Computed values

- AuRh7 (Fm-3m, #225), +2.4% uniaxial strain along [110], other dimensions held: r²SCAN+rVV10 calculated band gap 0.00 eV